Calculations on a neutral aluminum vacancy (site 2 of 3) in monoclinic Ga2Al3Sb5 [Cm, monoclinic] (30-site supercell, all Δμ = 0 relative to the elemental phases) with PBE+D3(BJ) (remark: doubtful: it includes the strain energy of another functional's geometry) yield a formation enthalpy of 2.44 eV.
Calculations on a neutral Nb vacancy (site 2 of 2) in Ta2Nb3N5 [P-6m2] (40-atom cell) with r2SCAN yield a mean outward relaxation of the nearest neighbours around the defect of 0.074 Å and a max. displacement of host atoms of 0.160 Å.